DFT results

Compound & Symmetry & System & Theory & Wave-like tunneling fraction of the lattice thermal conductivity at 300 K from the Boltzmann transport equation in r2SCAN with the mass of one element altered [%] & Four-phonon scattering fraction for heat-carrying modes at 300 K from the Boltzmann transport equation with r2SCAN and an altered atomic mass for one element [%] & Phonon mean free path at 50% cumulative lattice thermal conductivity at 300 K (BTE, r2SCAN, one element's mass changed) [nm] & a-axis lattice thermal conductivity κ$_{lat}$ at 300 K with mass substitution on one element (r2SCAN, phonon BTE) [W/mK] & κ$_L$ along b at 300 K (r2SCAN, phonon BTE, modified mass for one element) [W/mK] & Phonon thermal conductivity in the c direction at 300 K from the BTE with r2SCAN force constants and one element assigned a different mass [W/mK] \\
\hline
orthorhombic BaCaMgBi$_2$ & Cmc2$_1$, No. 36 & temperature: 300, mass of: Bi, mass: 74.9 & Boltzmann equation in r²SCAN+rVV10, with Bi's mass set to 74.9 & 4.36 & 7.8 & 26.2 & 2.31 & 1.70 & 1.53 \\